compound & space group & functional & result \\
\hline
monoclinic BaPb$_2$MnBr$_8$ & P2/m & r²SCAN+U+rVV10 & sizes of spin moments (with spin-orbit coupling, Mn) 4.56 μB \\
BiCoO3 & Pnma & r²SCAN+U & sizes of spin moments (with spin-orbit coupling, Co) 2.89 μB \\
Y5AlBi2 & Pnma, orthorhombic & r²SCAN+rVV10 & sizes of spin moments (with spin-orbit coupling, Y) 0.16 μB; net spin moment (with spin-orbit coupling) 1.95 μB per formula unit \\
HgCrCl3 & R-3 & r²SCAN+U+rVV10 & sizes of spin moments (with spin-orbit coupling, Cr) 2.77 μB; net spin moment (with spin-orbit coupling) 3.02 μB per formula unit \\
orthorhombic Ti$_2$I$_3$Br & Pmn2$_1$ & r²SCAN+U+rVV10 & sizes of spin moments (with spin-orbit coupling, Ti) 1.63 μB \\
rhombohedral La$_4$CeTh$_3$N$_8$ & R$\bar{3}$m & r2SCAN meta-GGA & sizes of spin moments (with spin-orbit coupling, Ce) 0.68 μB \\
triclinic GdWO$_4$Br & P$\bar{1}$ & r2SCAN meta-GGA & sizes of spin moments (with spin-orbit coupling, Gd) 6.84 μB \\
orthorhombic NaPdSnO$_4$ & Imma & r2SCAN meta-GGA & sizes of spin moments (with spin-orbit coupling, Pd) 0.52 μB \\